* TaCu2In in Fm-3m, No. 225, +3% biaxial strain in the (110) plane: HSE06 calculated band gap Eg 0.00 eV
* aluminium monotelluride (AlTe) in R3m, No. 160: HSE06+D3(BJ) calculated band gap Eg 1.48 eV
* Al3As2Sb in I-4m2, No. 119, +0.75% biaxial strain in the (110) plane: DD-PBE0 calculated band gap Eg 1.58 eV
* ZrTi2Ni3Si3 in P3m1, No. 156, +3% biaxial strain in the (0001) plane: MS2 calculated band gap Eg 0.54 eV